Simulation summary

| Compound | System | Functional | Remark | Result |
|---|---|---|---|---|
| tetragonal (P42/nmc) HfO2 with Al on 12.5% of the cation sites and compensating vacancies on 3.12% of the O sites, with the dopants filling adjacent cation planes in turn, normal to the polar phase's a axis | Hf₂₈Al₄O₆₂ supercell, zero stress | PBEsol | the same calculation in r2SCAN+rVV10 missed its lab check; the tetragonal cell is distorted, and is tetragonal only on average | energy relative to the polar Pca21 phase 7.2 meV per formula unit |
| elementary step SiH₂F* → SiH₂* + F* on Si-terminated MoSi₂(10-11) (hexagonal phase) | - | harmonic transition-state theory on RPBE//rev-vdW-DF2 | the surface itself rearranges; a pose with a barely broken bond is lower; further bonds break past the saddle | log10 of the forward rate constant in s⁻¹ (200 °C) 11.5; log10 of the forward rate constant in s⁻¹ (300 °C) 11.6; log10 of the forward rate constant in s⁻¹ (400 °C) 11.8 |